Simulation summary

ωB97M-V/C-PCM//B3LYP-D4 predicts that the aqueous oxidation of the Si-P bond of SiH2(OH)-PH2 (a cluster model of phosphorus-doped silicon) by peracetic acid with HF (3 further explicit waters, etchant at 1 mol/L, its parts already together, multistep oxidation) (remark: this method missed its lab check) has a relative Gibbs energy of the pre-reactive complex (25 °C, separated reactants as zero) of 35.4 kJ/mol, a Gibbs free energy of the intermediate (adduct) relative to the separated reactants at 25 °C of 66.5 kJ/mol, a Gibbs energy of the second transition state relative to the separated reactants, P-O forms, Si-P breaks, O-O breaks and 2 H transfers, 25 °C of 95.8 kJ/mol and a Gibbs free energy change from the separated reactants to the product complex at 25 °C of -417.3 kJ/mol. r²SCAN gives an O atom (bonded to 1 In and 2 Ga; 3.82 Å from the defect) at an O vacancy holding one H (charge -1; as H on metal; the missing O was bonded to 1 In and 2 Ga; nearest metals Ga at 1.3 Å, Ga at 1.8 Å, In at 2.4 Å, Ga at 3.1 Å and Ga at 3.6 Å) in amorphous indium gallium oxide with an atomic In:Ga ratio of 1:5 (remark: such values missed their lab check; a learned potential made the glass; the structure isn't a minimum in HSE06; it may ionize in a larger cell; metals trap two of the electrons, and in HSE06 such forms are almost never as stable as charge +1) a nuclear quadrupole coupling constant C_Q of ¹⁷O of 5.73 MHz and an asymmetry ηQ of the quadrupole coupling tensor of 0.23. r2SCAN molecular dynamics predicts that the recoil ejection of HfF from the surface of bare amorphous HfO₂ plus 0.8 HF/nm² (kick along the outward normal to the group HfF as a whole, which has 5 Hf-O bonds to the surface and whose Hf lies 2.00 Å below the highest atom, 1.19 nm² cell at 0 K, one trajectory after a recoil of 27.29 eV, the departing fragment being the kicked atoms with any ligands that hung on them, less any that have broken away) (remark: a learned potential made the glass) has a local magnetic moment of the ejected fragment (atomic spheres) at 91.3 fs of 0.00 μ_B, a local magnetic moment of the ejected fragment (atomic spheres) at 110.8 fs of 0.00 μ_B, a local magnetic moment of the ejected fragment (atomic spheres) at 128.8 fs of 0.00 μ_B, a local magnetic moment of the ejected fragment (atomic spheres) at 149.8 fs of 0.00 μ_B, a local magnetic moment of the ejected fragment (atomic spheres) at 170.8 fs of 0.00 μ_B and a local magnetic moment of the ejected fragment (atomic spheres) at 194.8 fs of 0.00 μ_B. r²SCAN predicts that the C_i–S_Ru defect pair in ruthenium (#194) (96-site supercell) (remark: not checked against measurements; the interaction reaches far, so further shells and periodic images may matter) has an E_bind for the most energetically favourable geometry found (positive if bound) of 0.586 eV. HISS + one-dimensional multiphonon theory with HSE06 coupling gives Si on Al's site in theta-Al2O3 (C2/m) (on the Al site with 4 O neighbours at a mean 1.77 Å, net spin 1 μB at charge 0 and 0 μB at charge -1) (remark: one charge is never the lowest (negative U); a lower electronic state was found; such values missed their lab check badly, and real capture can be far faster) a direct MPE electron capture cross section at 300 K (initial charge 0) of 1.3e-15 cm². HSE06 on r2SCAN+rVV10 geometries predicts that polar orthorhombic (Pca21) ZrO2 with Ca on 3.12% of the cation sites, compensating vacancies on 1.56% of the O sites and uncompensated vacancies on 3.12% of the O sites (stress-free, one quasi-random Zr31CaO61 cell, lowest unconstrained path found for polarization reversal in 32 formula units) has a calculated band-gap energy (at the transition state) of 2.06 eV. optB88-vdW//rev-vdW-DF2 predicts that MoH2Cp2 adsorbed on Si-terminated tetragonal MoSi2(112) precovered with 4.8 I per nm² (1.65 nm² cell) (remark: the same calculation in rev-vdW-DF2 missed its lab check on clean surfaces; the surface itself rearranges; the layer rearranges into a higher form than its reference, and a lower one may exist) has an adsorption energy (negative values indicate binding) of -0.88 eV. RPBE ΔSCF on r2SCAN+rVV10 geometries predicts that a surface Ti atom (bonded to 8 Si, and to F of the adsorbate; 0.1 Å above the adsorbate-free surface's top heavy atom; one of 2 alike) beside intact adsorbed TiF4 on clean C54 TiSi₂(001) surface (coverage 0.64 per nm²) (remark: its lab check passed, but had no case like this; the thin slab distorts; the surface is metastable, as it has a lower form; its calibration, in a metal, may not carry over) has a Ti 2p3/2 binding energy (referenced to the Fermi level, calibrated to one measured line) of 454.25 eV. r2SCAN with half a core hole gives an O atom (neighbours Ga at 1.85 Å (which has 4 O), In at 2.10 Å (6 O), In at 2.12 Å (5 O)) in amorphous In-Ga-Zn oxide (In:Ga:Zn = 2:3:1) (defect-free, quenched sample 4, 1 eV broadening, energy scale calibrated to ZnO's measured peak) (remark: such values missed their lab check; a learned potential made the glass) an O K-edge absorption threshold (taken at a cross-section of 0.25 Mb) of 531.62 eV, an O K-edge XAS centroid (528–548 eV) of 538.81 eV, an energy of the 1st of 3 peaks in the oxygen K-edge X-ray absorption spectrum of 533.1 eV, an absorption peak position E_peak at the O K edge (peak 2 of 3) of 538.1 eV and an O K-edge absorption peak energy (3rd of 3 peaks) of 544.7 eV. r²SCAN predicts that S substituting for Si at the coincidence interface of B20 CoSi(001) with bcc Ta(110) (one solute atom per 1.15 nm², matched at 6:15 surface cells, rotated by 1°, Ta strained by 2.7% and -3.2%) (remark: not checked against measurements; an idealized interface, with no sites tried inside the Ta; r2SCAN probably overstates its magnetism; the host has moments that may be an artifact; the interface was relaxed in a higher electronic state; the conductor would break within itself first) has a free surface segregation energy, substitutional bulk CoSi reference, solute at the Ta fracture surface, negative for binding of -3.83 eV. LC-ωPBE-D3(BJ)/SMD//B3LYP-D4 predicts that the aqueous-phase reaction of OH⁻ and N(CH₃)₄⁺ with the silicon cluster model SiH(SiH₃)F-SiH₃ that breaks the Si–Si bond (3 further explicit waters, etchant at 1 mol/L, its parts already together, associative path) (remark: this method missed its lab check; the change with temperature is unreliable) has a decadic logarithm of the Eyring–Polanyi rate per bond in s⁻¹ at 80 °C with the pre-formed etchant complex at 1 mol dm⁻³ of 6.1. RPBE//r2SCAN+rVV10 predicts that the etch reaction CuCl(s) + PEt3(g) → CuCl(PEt3)(g) of bulk CuCl (F-43m) (remark: only r2SCAN+rVV10 has a lab check's verdict) has an energy of the overall reaction per atom removed of -0.84 eV. HSE06//r2SCAN+rVV10 predicts that initially bare rutile GeO2(110), after replacing 0.9 O per nm² by S (1.07 nm² cell) (remark: sensitive to the slab's thickness) has a valence-band maximum (VBM) of the upper half-slab on the absolute vacuum scale of -7.78 eV and a LUMO level of the upper half of the slab relative to vacuum of -5.62 eV. CCSD(T) with a fixed core hole on r2SCAN+rVV10 geometries gives a Cl atom (bonded to Al) of gaseous chlorodimethylaluminium (AlMe2Cl) (isolated molecule) (remark: its lab check passed, but lacked some of these elements) a Cl 2p3/2 binding energy shift relative to Cl bonded to H in gas-phase HCl of -1.95 eV. HISS gives the zirconium vacancy (VZr) in zircon (ZrSiO₄) (net spin 2 μB at charge +2 and 1 μB at charge +1) (remark: such values missed their lab check) a 0 K emission peak width (FWHM) for capture of a CBM electron by the +2 charge state of 0.64 eV. binary-encounter-Bethe (BEB) theory on G0W0 levels//ωB97X-D3(BJ) gives gaseous InMe2(SiH3) (name: dimethyl(silyl)indium) (remark: not checked against measurements) a total electron-impact ionization cross section at 70 eV of 16.1 Å², a total electron-impact ionization cross section at 100 eV of 15.4 Å², a total electron-impact ionization cross section at 200 eV of 12.0 Å², a total electron-impact ionization cross section at 500 eV of 7.00 Å² and a total electron-impact ionization cross section at 1000 eV of 4.26 Å². rev-vdW-DF2 predicts that the transition state for diffusion of F into the Al-terminated γ-TiAl(110) surface (indices of the four-atom cell, the most weakly bound atom of an adsorbed layer of 4.4 F atoms/nm² (3 per cell), with the others left on the surface, between its most stable site up to 2.15 Å deep and that 2.15 to 5 Å deep) has a h_F above the clean-surface top atomic plane of -1.99 Å, a nearest F–Al separation of 1.83 Å, a nearest F–Ti separation of 2.00 Å, a distance d_F–F to the nearest neighbouring F of the overlayer of 5.43 Å and a Bader charge of the fluorine atom of -0.98 e. r²SCAN predicts that a Zn atom (with a share of the trapped electrons; neighbours O at 1.98, 2.02 and 2.09 Å; nearest metal Ga at 2.37 Å; 3.27 Å from the defect) at interstitial H (charge -1; as a hydroxyl; nearest metals Ga at 2.4 Å, Ga at 2.4 Å, Ga at 2.6 Å, Ga at 2.9 Å and Ga at 3.0 Å) in amorphous gallium zinc oxide with an atomic Ga:Zn ratio of 2:1 (remark: such values missed their lab check; a learned potential made the glass; metals trap two of the electrons; includes a lasting rearrangement of the glass) has a zinc-67 quadrupolar coupling C_Q of -21.4 MHz and an asymmetry ηQ of the quadrupole coupling tensor of 0.61. harmonic transition-state theory on r2SCAN+rVV10//rev-vdW-DF2 predicts that the reaction Al(EtCp)(CH3)2* → Al(CH3)2* + (EtCp)* on Al-terminated Ni2Al3(10-11) (remark: the same calculation in rev-vdW-DF2 missed its lab check on barriers; an adsorbate's ring lies on the surface, and has nearly left its metal) has a log10 of the forward rate constant in s⁻¹ at 200 °C of 11.5, a log10 of the forward rate constant in s⁻¹ at 300 °C of 11.5 and a log10 of the forward rate constant in s⁻¹ at 400 °C of 11.5. binary-encounter-Bethe (BEB) theory on G0W0 levels//ωB97X-D3(BJ) gives gaseous BiPh (name: phenylbismuth) (remark: not checked against measurements) an ionization rate constant Kiz for Maxwellian electrons at Te = 2 eV of 1.4e-15 m³/s, an ionization rate constant Kiz for Maxwellian electrons at Te = 3 eV of 8.2e-15 m³/s, an ionization rate constant Kiz for Maxwellian electrons at Te = 5 eV of 4e-14 m³/s and an ionization rate constant Kiz for Maxwellian electrons at Te = 10 eV of 1.7e-13 m³/s. r2SCAN with half a core hole predicts that an O atom (neighbours Ga at 1.86 Å (which has 4 O), Zn at 2.02 Å (4 O), Zn at 2.11 Å (4 O), Zn at 2.14 Å (4 O)) in amorphous gallium zinc oxide with an atomic Ga:Zn ratio of 1:5 (defect-free, quenched sample 6, 1 eV broadening, energy scale calibrated to ZnO's measured peak) (remark: not checked against measurements; a learned potential made the glass) has an O K-edge σ_abs at peak 1 of 2 of 1.54 Mb and an O K-edge XAS peak cross-section (peak 2 of 2) of 0.48 Mb. rev-vdW-DF2 predicts that Mo(acac)3 adsorbed on Mo(110) precovered with 6.8 O per nm² (1.75 nm² cell, acac: acetylacetonate) has a net QTAIM charge on the adsorbate of -2.07 e, an adsorption-induced work function change of -1.30 eV and an ω_max of the adsorbate (harmonic) of 3115 cm-1. r2SCAN + one-dimensional multiphonon theory with HSE06 coupling gives F on O's site next to interstitial H in HfZrO4 (Pc) (on the O site with 1 Hf + 2 Zr neighbours at a mean 2.11 Å, net spin 1 μB at charge +1 and 0 μB at charge 0, in a metastable form at charge 0) (remark: one charge is never the lowest (negative U); from an extrapolated curve; other routes probably dominate; such values missed their lab check badly, and real capture can be far faster) a direct MPE electron capture cross section at 300 K (initial charge +1) of 2.6e-17 cm². HSE06 on r2SCAN geometries gives an O atom (bonded to 2 In and 1 Ga at 1.85 to 2.12 Å) in a-InGaZnO (In:Ga:Zn = 1:2:1) (defect-free, quenched sample 7) (remark: such values missed their lab check; a learned potential made the glass) a nuclear quadrupole coupling constant C_Q of ¹⁷O of 6.05 MHz. HSE06 ΔSCF on r2SCAN+rVV10 geometries predicts that a C atom (in C12H33HfN4; bonded to 3 H and N; C-N 1.45 Å; one of 3 alike) of reacted Hf(NEtMe)4 (turned into C12H33HfN4 (with H from the slab, on O)) on β-Si₃N₄(0001) termination carrying 6.0 OH + 6.0 NH per nm² (coverage 0.67 per nm²) (remark: its lab check passed, but had no case like this; the surface is metastable, as it has a lower form; other products may be lower) has a C 1s binding energy (referenced to the vacuum level of the adsorbate-free surface, calibrated to one measured line) of 290.92 eV. GGA-PBEsol predicts that the RP-type layered perovskite Sr₅Hf₄O₁₃ (stress-free, space group Cmc21, the ideal Ruddlesden-Popper cell's axes a ≤ b, single domain at 0 K and fixed strain) (remark: not checked against measurements) has a b-axis large-signal dielectric constant κ for a ±1 MV/cm field swing of 28.9, an induced polarization ΔPb at 1 MV/cm (E ∥ b, polarity with the weaker response) of 2.45 μC/cm2, a stored energy density ∫E dP from 0 to 1 MV/cm along b, on the stiffer side of the P–E curve of 1.22 J/cm³, a field-induced polarization at 1 MV/cm along b in the softer sense of 2.48 μC/cm2 and a stored energy density at 1 MV/cm along the b axis for the softer field polarity of 1.24 J/cm³. HSE06 gives oxygen vacancy in amorphous indium–gallium–tin oxide (In:Ga:Sn atomic ratio 4:1:1) (mean over 4 sites with 3 In around the O site) (remark: a learned potential made the glass; probably too shallow; leaves out levels buried in the valence band; some of its traps are shallow in r2SCAN, and may ionise in a larger cell) an EKS − E_CBM for the filled defect level, q = 0 of -0.85 eV. PBEsol on r2SCAN geometries predicts that germanium diffusion via vacancies in zirconium diboride (#191) (on Zr's site, paired with a vacancy of Zr) (remark: not checked against measurements; may not be converged with the cell's size) has an impurity–vacancy binding energy (positive if attractive) of 0.63 eV. HSE06 gives Al on Si's site next to Se on Si's site in diamond cubic Si (Fd-3m) (in its lowest form at each charge) a formation energy change ΔE_form at the VBM for defect charge +1 and a -1.5% hydrostatic change in cell volume of 86 meV, a formation energy change ΔE_form at the VBM for defect charge +1 and a +1.5% hydrostatic change in cell volume of -85 meV, a change in defect formation energy at -2% biaxial strain in the (001) plane, most favorable orientation, charge state +1, Fermi level at the VBM of 226 meV, a change in defect formation energy at +2% biaxial strain in the (001) plane, most favorable orientation, charge state +1, Fermi level at the VBM of 13 meV, a formation enthalpy change of the defect in charge state +1 with uniaxial loading along [110] to -1% strain, preferred orientation, Fermi energy at the valence-band edge of 101 meV and a formation enthalpy change of the defect in charge state +1 with uniaxial loading along [110] to +1% strain, preferred orientation, Fermi energy at the valence-band edge of 0 meV. HSE06//r2SCAN+rVV10 gives the reaction OH(surface) + HBr(g) → Br(surface) + H2O(g) on hydroxylated tetragonal SrTiO₃(001) surface with SrO termination in reconstructed form, carrying OH that bridge two Sr and lattice OH, after 1.7 OH per nm² were exchanged for Br (1.21 nm² cell) (remark: not checked against measurements) an integral reaction energy at this coverage, averaged from zero coverage of -1.22 eV and a mean differential reaction energy over the coverage step from 0.8 per nm² to this coverage of -1.16 eV. rev-vdW-DF2 gives the band of the Si-H stretch of SiH3 bonded to Si (the lower in wavenumber of 2 such; one mode per cell) at the reacting site after the step Si2H6(g) → Si2H5* + H* (at the two atoms of one dimer (bare Si and bare Si)) on clean Si₀.₅Ge₀.₅(001)-2×1 slab (2.5 nm² cell) (remark: the product may have lower forms) a harmonic frequency of 2086 cm-1. GGA-PBEsol predicts that Be-alloyed rock-salt CaO containing 8 Be in place of Ca per 16 formula units (one quasi-random cell, stress-free, space group P1, pseudocubic axes a ≤ b ≤ c) (remark: not checked against measurements; the rock-salt cell is probably only metastable; the rock-salt cell is partly reconstructed) has a unit-cell edge length a of 4.448 Å, a b-axis lattice constant of 4.523 Å, a cell length c of 4.707 Å, a V_cell/Z of 23.64 Å³ and a maximum lattice angle deviation from 90° of 2.8 deg.